Calculated properties

With r²SCAN shifted to the HSE06 gap, we obtain for Sr3CaCu4O8 [Pmmm, orthorhombic] a na(589 nm) of 1.99, a b-axis refractive index at 589 nm of 3.26 and a n (E ∥ c, λ = 589 nm) of 3.26.

Calculations on NaScGe2O6 pyroxene with r²SCAN shifted to the HSE06 gap yield a refractive index n for 589 nm light polarised at 5° to the c axis of 1.76, a b-axis refractive index at 589 nm of 1.78 and a n (λ = 589 nm, E nearly ⊥ bc) of 1.80.